Task: estimate the r2SCAN with HSE06 band edges result for the Mn_Zn defect in AgZn2AlSe4 (space group I-42m, #121) (in the growth regime where the defect forms most readily) (remark: further charges may be stable).
Answer: formation energy at the VBM for charge state +2 0.70 eV and formation energy at the VBM for charge state 0 -0.02 eV

Q: What does r2SCAN with HSE06 band edges give for the Ga_In defect in indium gallium zinc oxide (ZnInGaO4) (space group Cmcm, #63) (in the growth regime where the defect forms most readily)?
A: The formation energy at the VBM for charge state 0 is 0.64 eV.

Task: estimate the r2SCAN with HSE06 band edges result for the S_N defect in Sr5Ti2N6 (space group C2/c, #15) (Wyckoff site 8f, x = 0.21, y = 0.1, z = 0.43, optimal growth conditions for forming this defect) (remark: further charges may be stable).
Answer: formation energy at the VBM for charge state +1 0.07 eV

Q: What does r2SCAN with HSE06 band edges give for Si on V's site in V2Te2O9 (space group P21/c) (site 4e at 0.29 0.54 0.26, in the growth that favours it most)?
A: The formation energy at the VBM for charge state +2 is 1.88 eV, the formation energy at the VBM for charge state 0 is 2.54 eV and the formation energy at the VBM for charge state -1 is 3.81 eV.

Q: What does r2SCAN with HSE06 band edges give for the Nd_W defect in tungsten trioxide (WO3) (space group Pbcn, #60) (in the growth regime where the defect forms most readily) (remark: further charges may be stable)?
A: The formation energy at the VBM for charge state -1 is 7.51 eV, the formation energy at the VBM for charge state -2 is 9.22 eV and the formation energy at the VBM for charge state -3 is 10.46 eV.

Task: estimate the r2SCAN with HSE06 band edges result for the Y_i defect in rhombohedral yttrium oxyfluoride (space group R-3m, #166) (in the growth regime where the defect forms most readily).
Answer: formation energy at the VBM for charge state +1 -0.18 eV

Q: What does r2SCAN with HSE06 band edges give for the Nb_Zr defect in Lu4Zr3O12 (space group P1, #1) (Wyckoff site 1a, (x, y, z) = (0.39, 0.69, 0.86), atomic chemical potentials minimizing the defect formation energy)?
A: The formation energy at the VBM for charge state +1 is -3.82 eV, the formation energy at the VBM for charge state 0 is 0.35 eV, the formation energy at the VBM for charge state -1 is 5.34 eV, the formation energy at the VBM for charge state -2 is 10.64 eV and the formation energy at the VBM for charge state -3 is 16.00 eV.

Task: estimate the r2SCAN with HSE06 band edges result for the K_i defect in KTlO2 (space group R-3m, #166) (in the growth regime where the defect forms most readily).
Answer: formation energy at the VBM for charge state +1 1.00 eV and formation energy at the VBM for charge state 0 3.05 eV

Q: What does r2SCAN with HSE06 band edges give for vanadium at the Tb position in TbSF (space group P4/nmm, #129) (in the growth regime where the defect forms most readily)?
A: The formation energy at the VBM for charge state +2 is 0.91 eV and the formation energy at the VBM for charge state +1 is 1.04 eV.

Task: estimate the r2SCAN with HSE06 band edges result for the Tb_Ba defect in BaGa2Si2O8 (space group C2/c, #15) (in the growth regime where the defect forms most readily).
Answer: formation energy at the VBM for charge state +1 -1.93 eV

Task: estimate the r2SCAN with HSE06 band edges result for the Ni_Ta defect in calcium pyrotantalate (Ca2Ta2O7) (space group C2/m, #12) (in the growth regime where the defect forms most readily) (remark: further charges may be stable).
Answer: formation energy at the VBM for charge state +2 1.22 eV

Task: estimate the r2SCAN with HSE06 band edges result for S on N's site in Y3ONS2 (space group C2/m) (in the growth that favours it most) (remark: further charges may be stable).
Answer: formation energy at the VBM for charge state +1 -1.73 eV and formation energy at the VBM for charge state 0 1.44 eV

Q: What does r2SCAN with HSE06 band edges give for the Al_Ga defect in Ga3O3(PO4) (space group R3m, #160) (in the growth regime where the defect forms most readily)?
A: The formation energy at the VBM for charge state +1 is -0.85 eV and the formation energy at the VBM for charge state 0 is 0.25 eV.

Task: estimate the r2SCAN with HSE06 band edges result for the Nb_Th defect in K3NaTh2O6 (space group C2/c, #15) (Wyckoff 4e, fractional coordinates (0, 0.25, 0.25), defect formation energy minimized over allowed chemical potentials).
Answer: formation energy at the VBM for charge state +1 -2.32 eV, formation energy at the VBM for charge state 0 1.97 eV, formation energy at the VBM for charge state -1 6.85 eV and formation energy at the VBM for charge state -2 12.13 eV

Task: estimate the r2SCAN with HSE06 band edges result for the Mn_In defect in ε-indium sulfide (in the growth regime where the defect forms most readily).
Answer: formation energy at the VBM for charge state +4 0.56 eV, formation energy at the VBM for charge state +3 0.31 eV, formation energy at the VBM for charge state +2 0.26 eV, formation energy at the VBM for charge state +1 0.04 eV and formation energy at the VBM for charge state 0 0.91 eV

Q: What does r2SCAN with HSE06 band edges give for the Rb_i defect in rubidium molybdenyl iodate (RbMoO3(IO3)) (space group Pna2_1, #33) (in equilibrium with the host's decomposition products) (remark: further charges may be stable)?
A: The formation energy at the VBM for charge state +1 is -0.21 eV.

Q: What does r2SCAN+rVV10 with HSE06 band edges give for the V_Rh defect in Tb7RhI12 (space group R-3, #148) (in the growth regime where the defect forms most readily)?
A: The formation energy at the VBM for charge state 0 is 1.12 eV.

Task: estimate the r2SCAN with HSE06 band edges result for the Ni_Zn defect in Zn2VN3 (space group Cmc2_1, #36) (in equilibrium with the host's decomposition products) (remark: further charges may be stable).
Answer: formation energy at the VBM for charge state +3 2.42 eV

Q: What does r2SCAN with HSE06 band edges give for interstitial Ta in Sr2TaN3 (space group C2/c) (in the growth that favours it most)?
A: The formation energy at the VBM for charge state +2 is -0.60 eV.

Q: What does r2SCAN with HSE06 band edges give for the F_N defect in L-Mg2NF (in the growth regime where the defect forms most readily) (remark: further charges may be stable)?
A: The formation energy at the VBM for charge state +2 is -2.85 eV and the formation energy at the VBM for charge state 0 is 3.05 eV.

Task: estimate the r2SCAN with HSE06 band edges result for Sb on Sn's site in orthorhombic SrSnO3 (space group Pnma) (in the growth that favours it most) (remark: further charges may be stable).
Answer: formation energy at the VBM for charge state 0 0.67 eV

Task: estimate the r2SCAN with HSE06 band edges result for interstitial Fe in ZrO2 (space group Pca21) (in the growth that favours it most) (remark: further charges may be stable).
Answer: formation energy at the VBM for charge state +1 0.23 eV

Q: What does r2SCAN with HSE06 band edges give for the Ba_Mg defect in BaMg3(CO3)4 (space group R32, #155) (in the growth regime where the defect forms most readily) (remark: further charges may be stable)?
A: The formation energy at the VBM for charge state +1 is 0.70 eV and the formation energy at the VBM for charge state 0 is 2.03 eV.

Q: What does r2SCAN with HSE06 band edges give for interstitial O in La2O2(SO4) (space group C2/c) (in the growth that favours it most)?
A: The formation energy at the VBM for charge state +2 is -0.10 eV.